rhombohedral Mg4TeO7 (space group R3) | PBEsol (remark: doubtful) | electron band mass: 1.86 mₑ
tetragonal iridium monoboride (space group I41md) | HSE06 | mean atomic volume: 10.5 Å³ per atom
Cs3K2AuSb2 (space group R-3m), +2.4% biaxial strain in the (0001) plane | r²SCAN+D3(BJ) | lowest Γ-point phonon frequency excluding acoustic modes (imaginary reported as negative): 32.41 cm⁻¹ | mean clamped-ion dielectric constant: 6.232 | isotropically averaged refractive index n(λ → ∞): 2.496
Sc3N2 (space group R-3m) | SevenNet-0 (machine-learned potential) | mean atomic volume: 15.0 Å³ per atom